Q: What does DFT (PBEsol) give for Cd9InSb2 (space group P-3m1, no. 164)?
A: The mean atomic volume is 23 Å3/atom.

In experiments on HfZr2 (phase not stated), the band gap is 0 eV (a metal, no gap).
Q: What does DFT-LDA give for HfZr2 (space group P-62m, no. 189)?
A: The calculated E_gap is 0.0 eV.